Simulation summary

| Crystal | Symmetry | Case | Theory | Remark | Surface energy γ [J m⁻²] |
|---|---|---|---|---|---|
| (1 0 -1) Nd5Co2O12 surface | C2/m | - | DFT (r2SCAN) | - | 1.3 |
| TcNi7 | Fm-3m | (331) surface | DFT (r2SCAN) | - | 2.4 |
| Ta4BeB3 | Pmm2 | (013) surface | DFT (r2SCAN) | - | 3.7 |
| (1 1 0) lutetium stannate surface | Fd-3m | - | DFT (r2SCAN) | - | 2.0 |
| (0 1 0) Cs3AuPb4 surface | Pmmn | another cut | DFT (r2SCAN) | may be polar | 0.3 |
| (1 0 0) Zr3Cu3C surface | Fd-3m | - | DFT (r2SCAN) | - | 2.1 |
| Y2Ni2Ga7Ge | I4mm | (001) surface, no spin | DFT (r2SCAN) | - | 0.9 |
| (1 0 0) Fe13Co3 surface | P4/mmm | - | DFT (r2SCAN) | - | 2.6 |